First-principles data

[HSE06 hybrid DFT] Nb₂W₂Mo₃ in No. 12, (100) surface, 14.9-Å-thick slab (remark: doubtful: it includes the strain energy of another functional's geometry): γ_surf = 3.44 J m-2
[HISS] L12 MnPd3 in Pm-3m, (111) surface, 8.9 Å film (remark: doubtful: it includes the strain energy of another functional's geometry): γ_surf = 1.25 J m-2
[AM05] Au₂Cu₂SnBi in No. 107, (100) surface, 8.4-Å-thick slab (remark: doubtful: it includes the strain energy of another functional's geometry): γ_surf = 1.00 J m-2
[HSE06 hybrid DFT] Sr₂Ag₂In in No. 15, (100) surface, 20.5-Å-thick slab (remark: doubtful: it includes the strain energy of another functional's geometry): γ_surf = 0.54 J m-2
[r2SCAN meta-GGA] CrRu₅Al₄ in No. 123, (110) surface, 8.4-Å-thick slab: γ_surf = 2.49 J m-2
[MACE-MPA-0 (machine-learned potential)] PtNi₂Cu₅ in No. 139, (100) surface, 9.0-Å-thick slab: γ_surf = 1.69 J m-2
[r2SCAN meta-GGA] La2C2O in C2/c, (010) surface, 6.4 Å film: γ_surf = 0.87 J m-2
[r2SCAN+rVV10] epsilon-nickel nitride, (11-20) surface, 11.4-Å-thick slab (remark: doubtful: it includes the strain energy of another functional's geometry): γ_surf = 2.36 J m-2
[HSE06 hybrid DFT] ZrMoGe in No. 62, (001) surface, 4.1-Å-thick slab (remark: doubtful: it includes the strain energy of another functional's geometry): γ_surf = 2.48 J m-2
[r2SCAN meta-GGA] YNi₄ZnSn₂ in No. 166, (11-20) surface, 10.5-Å-thick slab: γ_surf = 1.36 J m-2
[r2SCAN+rVV10] CaFeCoC2 in I-4m2, (100) surface, 10.2 Å film (remark: doubtful: it includes the strain energy of another functional's geometry): γ_surf = 2.40 J m-2
[r2SCAN meta-GGA] RhPt₂Pd₈ in No. 12, (001) surface, 11.8-Å-thick slab: γ_surf = 2.01 J m-2
[PET-OMAD-S (machine-learned potential)] MgLaSc2Pd4 in R-3m, (11-20) surface, 6.8 Å film: γ_surf = 1.16 J m-2
[MACE-MPA-0 (machine-learned potential)] Pr2CuO4 in I4/mmm, (100) surface, 9.8 Å film: γ_surf = 1.03 J m-2
[HSE06 hybrid DFT] AlNbO4 in I41md, (110) surface, 9.1 Å film: γ_surf = 0.90 J m-2
[MACE-MPA-0 (machine-learned potential)] double perovskite Cs₂AgAuCl₆ in No. 139, (100) surface, 10.8-Å-thick slab: γ_surf = 0.10 J m-2